delafossite AgCrO2 (R-3m)
functional: DFT-PBEsol
remark: without LO-TO splitting
maximum zone-center phonon frequency (no LO-TO splitting): 519 cm-1

orthorhombic ordered Cd₀.₅Hg₀.₅S₀.₅Te₀.₅ (Pmm2), (001)-plane biaxial strain: -0.5%
functional: DFT-PBE
atomic volume: 31.1 Å^3/atom

orthorhombic GeSi₂O₆ (C222)
functional: DFT-PBE
remark: doubtful
directional harmonic mean hole mass ⟨1/m_h*⟩⁻¹: 3.138 m₀

hcp Fe (P6₃/mmc), P = 6 GPa
functional: WC
calculated bandgap: 0.00 eV
measured: Fe (phase not stated) at ambient pressure: band gap 0 eV (a metal, no gap)

hexagonal SiO₂ (P6₂22), +2.4% biaxial strain in (10-10), no Poisson relaxation
functional: non-SCC DFTB (tight binding)
strain energy: 15.41 meV/atom
half-trace of the in-plane stress tensor (compression negative): 7.598 GPa

tetragonal PbSrZr₂O₆ (P4/mmm)
functional: BLYP
calculated minimum direct band gap: 3.037 eV

tetragonal CoPdPt₂Ge₂Si₂ (I4mm), (001)-plane biaxial strain: +1.5%
functional: revPBE
density of states within about 0.2 eV of the Fermi energy: 0.240 states/eV per atom
strain energy: 4.426 meV/atom
half-trace of the in-plane stress tensor (compression negative): 3.209 GPa

forsterite (Mg₂SiO₄), under uniaxial strain of +0.75% in the [100] direction
functional: DFT-r2SCAN
directional harmonic mean hole mass ⟨1/m_h*⟩⁻¹: 2.178 m₀
strain energy: 0.256 meV/atom
axial stress under uniaxial loading (tensile positive): 1.349 GPa

trigonal K₂PdC₂ (P-3m1)
functional: DFT-PBEsol
lowest zone-center optical phonon frequency (negative if imaginary): 52.66 cm-1
orientationally averaged electronic relative permittivity ε_r,∞: 5.668
direction-averaged n(0): 2.381

monoclinic ordered ZnScAl₀.₅Ga₀.₅O₄ (Pm)
functional: DFT-PBEsol
atomic volume: 11.0 Å^3/atom

cubic LiPd₂Zn (Fm-3m)
functional: PET-OMAD-S (machine-learned potential)
lowest zone-center optical phonon frequency (negative if imaginary): 151.1 cm-1

tetragonal GaSbP₂ (P-4m2), P = 1.5 GPa
functional: MACE-MPA-0 (machine-learned potential)
remark: without LO-TO splitting
maximum zone-center phonon frequency (no LO-TO splitting): 279 cm-1